Calculated properties

crystal, symmetry, system, method, band gap by PBEsol+U+V [eV]
Rb2NiMnCl6, P4/mmm, element: Ni, PBEsol+U+V (U and V by linear response), 2.77
tetragonal spinel manganomanganic oxide, -, element: Mn, PBEsol+U+V (U and V by linear response), 1.99
cobalt silicofluoride, P312, -, PBEsol+U+V (U and V by linear response), 6.51
Ni3Cr2O6, C2/m, element: Cr, PBEsol+U+V (U and V by linear response), 3.28
Na2FeO3, C2, element: Fe, PBEsol+U+V (U and V by linear response), 0.80